Cl4CsF2KMn in I-4m2 by r²SCAN => max. Γ phonon freq. (computed cell) 632.2 cm^-1, maximum atom-resolved spin moment 2.671 μ_B
Zr6SeS3 in Amm2 by r2SCAN+D3(BJ) => max. Γ phonon freq. (computed cell) 314.2 cm^-1, enthalpy of mixing ΔH_mix from the I4/mmm end members Zr3Se2 and Zr3S2 12.60 meV atom⁻¹
Cd2In6O12Sr2Te in Fmm2 by r²SCAN => max. Γ phonon freq. (computed cell) 661.3 cm^-1
BaC2N2S2 in C2/c by GGA-PBEsol => max. Γ phonon freq. (computed cell) 2051 cm^-1
ordered Ba0.5Sr0.5N3Cl in Pm by HSE => max. Γ phonon freq. (computed cell) 2196 cm^-1, enthalpy of mixing ΔH_mix from the P21/m end members BaN3Cl and SrN3Cl 5.691 meV atom⁻¹
Ba3GeS5 in P-43m by GGA-PBEsol => max. Γ phonon freq. (computed cell) 378.6 cm^-1, Poisson's ratio (Voigt–Reuss–Hill average) 0.355, vL (polycrystal) 3.997 km/s, transverse sound velocity vt of the polycrystalline aggregate 1.893 km/s, elastic Debye temperature θD 201.7 K
BaTiS3 (barium titanium trisulfide) in R-3c by GGA-PBEsol => max. Γ phonon freq. (computed cell) 423.6 cm^-1
PtS3SnTe in Pm by HSE06+D3(BJ) => max. Γ phonon freq. (computed cell) 348.0 cm^-1
half-Heusler CuMgSb in F-43m by r²SCAN => max. Γ phonon freq. (computed cell) 230.9 cm^-1, Poisson's ratio (Voigt–Reuss–Hill average) 0.252, vL (polycrystal) 4.789 km/s, transverse sound velocity vt of the polycrystalline aggregate 2.757 km/s, elastic Debye temperature θD 337.4 K
wurtzite mercuric selenide in P63mc by GGA-PBEsol => max. Γ phonon freq. (computed cell) 175.4 cm^-1
BiSbP2S2 in P1 by PET-MAD-S 1.6+D3(BJ) (machine-learned potential) => max. Γ phonon freq. (computed cell) 458.7 cm^-1, enthalpy of mixing ΔH_mix from the P1 end members SbPS and BiPS -2.865 meV atom⁻¹
Mg2NiO3 in Immm, under uniaxial strain of -0.5% in the [100] direction by PBE0-1/3 => max. Γ phonon freq. (computed cell) 596.6 cm^-1, maximum atom-resolved spin moment 1.756 μ_B, energy relative to the unstrained structure 0.235 meV atom⁻¹, uniaxial stress σ (positive in tension) -1.656 GPa
AlBaO6SrTa in F-43m by GGA-PBEsol => max. Γ phonon freq. (computed cell) 816.4 cm^-1, hole conductivity effective mass (directional harmonic mean) 1.136 mₑ, G_VRH 110.5 GPa, Hill Young's modulus EH 275.2 GPa, Poisson's ratio (Voigt–Reuss–Hill average) 0.245, vL (polycrystal) 6.729 km/s
ordered AgAlS0.5Se1.5 in C2 by r²SCAN => max. Γ phonon freq. (computed cell) 419.2 cm^-1
ordered Al0.25Ga0.75Se0.5S0.5 in Pm by HSE06+D3 => max. Γ phonon freq. (computed cell) 431.4 cm^-1, enthalpy of mixing ΔH_mix from the P2/m end members Ga2SeS and Al2SeS -9.317 meV atom⁻¹
CoMg2O3 in P-3m1 by r²SCAN => max. Γ phonon freq. (computed cell) 639.0 cm^-1, maximum atom-resolved spin moment 2.635 μ_B